DFT (r2SCAN) run on trigonal TiNb2Ru3 (P-3m1), (10-10) slab, 11.4 Å thin film finished: workfunction = 3.88 eV
DFT (PBEsol) run on tetragonal Ta2Al (I4/mcm), (101) slab, 5.9 Å thin film finished: workfunction = 4.28 eV
PBEsol+SOC run on hexagonal WNi2 (P6/mmm), (10-10) slab, 10.5 Å thin film finished: workfunction = 4.90 eV
hybrid DFT (HSE06) run on Y2RhZn6 (P-3m1), (11-20) surface, 11.1 Å film finished: workfunction = 4.01 eV
r2SCAN+rVV10 run on tetragonal LaNiSiN (P4/nmm), (100) slab, 5.7 Å thin film finished: workfunction = 3.05 eV
DFT (PBEsol) run on Ta4Cr (I4/m), (100) surface, 3.6 Å film finished: workfunction = 4.04 eV
WC run on SrPtAuSn2, thin (100)-oriented layer, ~9 Å thick, indexed on the ordered crystal's axes, outermost Sn replaced by In finished: workfunction = 3.56 eV
DFT (r2SCAN) run on WRh2Co (Ama2), (010) surface, 9.2 Å film (remark: doubtful) finished: workfunction = 4.94 eV
DFT (PBEsol) run on monoclinic Y3Au4Ga2 (C2/m), (010) slab, 4.5 Å thin film finished: workfunction = 4.05 eV
r2SCAN+SOC run on tetragonal TaSn2 (I4/mcm), (101) slab, 6.5 Å thin film (remark: doubtful: the cells may differ in a second way, such as a distortion that only some of them made, so their differences needn't come from the stated change) finished: workfunction = 4.25 eV
HSEsol run on TiGa2 (I41/amd), (001) surface, 12.1 Å film finished: workfunction = 4.14 eV
optB88-vdW run on HfTaSe2Te2 (C2/m), sheet, 1 layer (remark: doubtful) finished: workfunction = 4.89 eV